First-principles data

| Formula | Space group | Case | Functional | Result |
|---|---|---|---|---|
| BaMg5P4 | P-3m1 | +0.75% uniaxial strain along [1-100] | r2SCAN | lattice parameter a 4.275 Å; c lattice constant 14.14 Å; mass density 2.856 g/cc; average distance from each atom to its closest neighbor 2.673 Å; minimum distance from P to its nearest neighbors 2.574 Å; d_max from P to its first coordination shell 2.933 Å |
| tetragonal intermetallic Nb₂PtPd | P4/mmm, #123 | - | LDA | calculated E_gap 0.0 eV |
| monoclinic Cd₂MnI₅Cl | Cm, #8 | +1.5% uniaxial strain along [100] | HSE06 | magnetic moment 0.6 μB per atom |
| trigonal barium magnesium sulfide (BaMg₂S₃) | P3̄m1, #164 | - | mBJ | direction-averaged hole mass mh (harmonic mean) 0.648 m_0 |